We ran rev-vdW-DF2 on Ag (silver) (No. 225) (remark: doubtful) and found that its density of states within about 0.4 eV of the Fermi level is 0.327 states/eV per atom. We ran r²SCAN on a carbon substitutional on nitrogen (C_{N}) (next to 3 Nb and 3 Ta) in ordered Ta0.4Nb0.6N (No. 187) (20% C) and found that its density of states within about 0.4 eV of the Fermi level is 0.264 states/eV per atom. When neutral antisite aluminum on the molybdenum sublattice (Al_{Mo}) in Ti2MoAl (No. 225) (32-atom cell) is calculated with LDA (VWN), the density of states within about 0.4 eV of the Fermi level is 0.644 states/eV per atom. When TiNbSi4 (F222) is calculated with GGA-PBE, the density of states within about 0.4 eV of the Fermi level is 0.287 states/eV per atom. When a sulfur substitutional on phosphorus (S_{P}) (site 2 of 2) in Ti2P (No. 157) (1 in 9) is calculated with GGA-PBEsol (remark: doubtful), the density of states within about 0.4 eV of the Fermi level is 0.791 states/eV per atom. When a silver substitutional on nickel (Ag_{Ni}) (site 2 of 3) in Ni3PtSi4 (No. 6) (1 in 12) is calculated with r²SCAN+rVV10, the density of states within about 0.4 eV of the Fermi level is 0.285 states/eV per atom. When NbMoSe4 (No. 187) is calculated with r²SCAN+D3(BJ), the density of states within about 0.4 eV of the Fermi level is 0.374 states/eV per atom. We ran DFT-LDA on In3Sn (Fm-3m) (remark: doubtful) and found that its density of states within about 0.4 eV of the Fermi level is 0.443 states/eV per atom. When Sn3Ag4In5 (No. 8) is calculated with GGA-PBE, the density of states within about 0.4 eV of the Fermi level is 0.393 states/eV per atom. When Ni6CuAgAl8 (Cmmm) is calculated with GGA-PBE, the density of states within about 0.4 eV of the Fermi level is 0.320 states/eV per atom. We ran GGA-PBEsol on ZrV2CN2 (No. 156) and found that its density of states within about 0.4 eV of the Fermi level is 0.618 states/eV per atom. When AlCu (No. 11) is calculated with GGA-PBEsol, the density of states within about 0.4 eV of the Fermi level is 0.226 states/eV per atom.